Calculated properties

DD-PBE0 predicts that an iodine substitutional on selenium (I_Se) in La₂OSeF₂ in R3̄m (substitution level 1/6) (remark: doubtful: a hybrid seldom loses a moment, so this one has probably kept a false state from its start) has a calculated largest eigenvalue gap in the neighborhood of the Fermi level of 3.240 eV, a calculated HOMO-LUMO gap of 0.000 eV, a total magnetic moment per cell of 0.000 μ_B and a maximum local spin moment of 0.000 μ_B.
HSE06 gives Cd₂Zn₃S₃Se₂ in Imm2 a calculated largest eigenvalue gap in the neighborhood of the Fermi level of 2.241 eV and a calculated HOMO-LUMO gap of 2.241 eV.